Simulation summary

* ordered In1.5Ga0.5O3 (No. 146): r2SCAN cell volume per atom 12 Å^3/atom
* Sc2S2O6ClF (Pm): r2SCAN cell volume per atom 16 Å^3/atom
* ordered TaIn0.5Al0.5 (No. 119): PBEsol cell volume per atom 18 Å^3/atom
* InAl2P2Sb (No. 44): PBEsol cell volume per atom 24 Å^3/atom